MoOI on O-precovered Mo(110) (6.2 O/nm²) (1.12 nm² of surface per periodic cell) was studied in rev-vdW-DF2 (remark: the layer rearranges into a higher form than its reference, and a lower one may exist), where its shortest bond between an Mo atom of the adsorbate and an Mo atom of the surface equals 2.37 Å, its shortest I–Mo bond length between adsorbate and surface equals 2.88 Å, its shortest O–Mo bond length between adsorbate and surface equals 2.14 Å, its Mo–I bond distance in the adsorbate equals 2.75 Å and its Mo–O bond distance in the adsorbate equals 2.13 Å.
Within rev-vdW-DF2, Mo((CH3)3CN)2(N(CH3)2)(NH3) adsorbed on Mo/N-terminated β-Mo2N(001) (remark: the program warned about an electronic state; some starts fell apart, so it may be short-lived) is found to have a shortest bond between an Mo atom of the adsorbate and an Mo atom of the surface of 2.78 Å, a shortest N–Mo bond length between adsorbate and surface of 2.05 Å, a C–C bond length in the adsorbate of 1.54 Å, a largest Mo-N bond length inside the adsorbate of 2.30 Å and a C–N bond distance in the adsorbate of 1.47 Å.